{"compound": "CoMnB3", "space_group": "Cmcm", "method": "DFT (r2SCAN)", "heat of formation [eV/atom]": -0.13}
{"compound": "Al2AsP", "space_group": "P-4m2", "system": "(112) surface", "method": "r²SCAN+rVV10", "ionization potential [eV]": 5.77}